Computed values

1. homogeneous gas reaction ZrCl4 + GeH3 → ZrCl3 + GeH3Cl (abstraction route): ωB97X-D3(BJ) internuclear separation of the reacting Zr–Cl bond in the first reactant 2.31 Å, Mayer bond order of the reacting Zr-Cl bond in the first reactant 1.12, Hirshfeld charge of Zr in the first reactant 0.63 e